Simulation summary

| formula | space group | method | remark | result | measured |
|---|---|---|---|---|---|
| Hg₃AsO₄ | P2₁/c | HSE06 | - | calculated E_g^dir 2.15 eV; calculated fundamental gap including spin–orbit effects 1.67 eV; calculated smallest direct gap including spin–orbit coupling (SOC) 2.16 eV | - |
| cubic perovskite CsVF₃ | - | HSE06 | - | calculated E_g^dir 5.01 eV | - |
| Cs2Pb2O3 | I213 | HSE06 | - | calculated E_g^dir 2.46 eV; calculated fundamental gap including spin–orbit effects 1.83 eV; calculated smallest direct gap including spin–orbit coupling (SOC) 1.83 eV | - |
| BaGaH₅ | P2₁ | HSE06 | - | calculated E_g^dir 4.52 eV; calculated fundamental gap including spin–orbit effects 4.17 eV | - |
| bismuth(III) oxide (Bi₂O₃) | P3̄m1 | HSE06 | - | calculated E_g^dir 2.43 eV; calculated fundamental gap including spin–orbit effects 1.64 eV; calculated smallest direct gap including spin–orbit coupling (SOC) 2.11 eV | Bi2O3 (α): band gap 2.85 eV (indirect); Bi2O3 (β, tetragonal, P-421c): band gap 2.58 eV |
| ZnNiGeO₄ | P4₁22 | HSE06 | - | calculated E_g^dir 3.76 eV | - |
| CsPuS₂ | R3̄m | HSE06 | - | calculated E_g^dir 2.16 eV | - |
| CuPt2Se4 | P2/m | HSE06 | - | calculated E_g^dir 0.90 eV; calculated fundamental gap including spin–orbit effects 0.49 eV; calculated smallest direct gap including spin–orbit coupling (SOC) 0.89 eV | - |
| EuZr(BO3)2 | R-3 | HSE06 | - | calculated E_g^dir 2.66 eV | - |
| CsBe₂GaCl₆ | C2/c | r2SCAN+rVV10 | - | calculated E_g^dir 5.01 eV | - |
| Ca₂AgHgF₈ | P1̄ | HSE06 | - | calculated E_g^dir 3.09 eV; calculated fundamental gap including spin–orbit effects 3.03 eV | - |
| TlUH2Br8 | P-1 | HSE06 | - | calculated E_g^dir 2.70 eV | - |
| Ag₃Mn(IO₃)₆ | P1̄ | HSE06 | - | calculated E_g^dir 2.50 eV; calculated fundamental gap including spin–orbit effects 2.41 eV | - |
| Na₃Ni₂SnO₆ | P1̄ | HSE06 | - | calculated E_g^dir 2.11 eV; calculated fundamental gap including spin–orbit effects 2.05 eV | - |
| barium tetraborate (BaB₄O₇) | Pmn2₁ | HSE06 | - | calculated E_g^dir 9.10 eV; calculated fundamental gap including spin–orbit effects 8.73 eV | - |
| Rb₂Zr₃OF₁₂ | R3̄m | HSE06 | - | calculated E_g^dir 7.55 eV; calculated fundamental gap including spin–orbit effects 7.54 eV | - |
| K2SiS3 | C2/m | HSE06 | - | calculated E_g^dir 3.87 eV; calculated fundamental gap including spin–orbit effects 3.78 eV | - |
| PuMgSbI | R3̄m | HSE06 | - | calculated E_g^dir 0.56 eV | - |
| C₁₀H₇BF₂N₂O₂ | P1̄ | HSE06 | - | calculated E_g^dir 3.22 eV; calculated fundamental gap including spin–orbit effects 3.16 eV | - |
| RbNaMo₃O₁₀ | Pnma | HSE06 | - | calculated E_g^dir 4.46 eV; calculated fundamental gap including spin–orbit effects 4.28 eV | - |
| K2MgPu3O12 | P-1 | HSE06 | - | calculated E_g^dir 2.51 eV | - |
| Cs4HSeBr | I4mm | HSE06 | - | calculated E_g^dir 2.99 eV; calculated fundamental gap including spin–orbit effects 2.90 eV | - |
| Na3Pr2HoSe6 | C2/m | r2SCAN+rVV10 | 4f levels left out | calculated E_g^dir 2.44 eV | - |
| Ba2LaIrO6 | R-3 | HSE06 | - | calculated E_g^dir 1.35 eV | - |